Computed values

- rutile MgF2 (P42/mnm), Mo on Mg's site: HSE06 shortest Mo–F separation, defect charge 0 2.08 Å, displacement of Mo from the lattice site in charge state 0 0.00 Å, shortest Mo–F separation, defect charge -2 2.10 Å, displacement of Mo from the lattice site in charge state -2 0.81 Å